Simulation summary

At the DFT-r2SCAN level, an O atom (bonded to 3 In and 1 Zn; 2.70 Å from the defect) at an O vacancy (charge +2; the missing O was bonded to 3 In and 1 Zn; nearest metals In at 2.2 Å, In at 2.4 Å, Zn at 2.5 Å, In at 2.5 Å and Zn at 3.1 Å) in amorphous InGaZnO4 (remark: such values missed their lab check; a learned potential made the glass) shows a quadrupole coupling C_Q of ¹⁷O of -0.65 MHz and a field-gradient asymmetry η of 0.89.